DFT results

silicon dangling bond with two Si neighbors and one O neighbor, near the interface between Si(001) and SiO$_2$ (1.2 Å into the Si from interface 1, total charge +1, reaction: Si-H + H on an anion → bare Si + H2) was studied in DFT-r2SCAN (remark: one path at one site in one model; the reactants have a lower arrangement; only H's modes are counted; the same calculation in HSE06 missed its lab check), where its zero-point energy of the transition state minus that of the reactant state, with hydrogen equals -0.167 eV, its ZPE correction to the forward barrier (D) equals -0.118 eV, its ΔE$_{ZPE}$,rev (H) equals 0.027 eV, its zero-point correction to the reverse barrier with deuterium equals 0.019 eV, its ΔZPE of reaction for H equals -0.195 eV and its zero-point vibrational energy (ZPVE) correction to the energy of reaction, deuterium case equals -0.138 eV.